Mg incorporated on the Sn sublattice (MgSn) in rutile SnO$_{2}$ (P4$_{2}$/mnm, no. 136) (q = -1, spin S = 1/2) was studied in r2SCAN, where its Mg displacement from the ideal lattice site equals 0.00 Å.